First-principles data

When the Cl + Cs system (two neutral atoms in free space) (lowest-energy electronic solution found, vs. two non-interacting atoms) is calculated with scalar-relativistic Hartree-Fock (remark: not checked against measurements), the interaction energy at a separation of 2 Å is 3.785 eV, the interaction energy at a separation of 2.2 Å is 0.134 eV and the interaction energy at a separation of 2.4 Å is -1.849 eV.
When freestanding 1T-HfSe2 monolayer with one Au adatom is calculated with rev-vdW-DF2 (remark: such values missed their lab check), the (0/+) charge transition level above the VBM is 0.44 eV, the (0/+) charge transition level below the CBM is 0.13 eV, the position of the +1/0 defect transition level relative to E_vac is -5.25 eV, the (-/0) charge transition level above the VBM is 0.59 eV, the (-/0) charge transition level below the CBM is -0.03 eV and the position of the 0/-1 defect transition level relative to E_vac is -5.10 eV.